Calculations on orthorhombic AlBP2 (Pmn21) with PBEsol+SOC yield a computed energy gap of 0.48 eV.
With MACE-MPA-0 (machine-learned potential), we obtain for rhombohedral Sn7STe6 (R-3m) a c44 of 32.54 GPa, a VRH Poisson's ratio of 0.280, a longitudinal wave speed cL in a polycrystal of 3.301 km s⁻¹, a vt (polycrystal) of 1.823 km s⁻¹ and a Debye temperature from elastic wave velocities of 191.5 K.